First-principles data

1. CrSBr in Pmmn, sheet, 1 layer: r²SCAN electron affinity (EA) 5.36 eV
2. ordered In0.5Ga0.5As in Pmn21, (1 0 0) facet, t_film = 16.5 Å: HSE electron affinity (EA) 3.89 eV
3. AsCdClMg in P3m1, (11-20) facet, t_film = 6.6 Å: PBEsol+D3 electron affinity (EA) 4.34 eV
4. NaYF4 (sodium yttrium tetrafluoride) in R-3m, (11-20) facet, t_film = 7.9 Å: GGA-PBEsol electron affinity (EA) 1.56 eV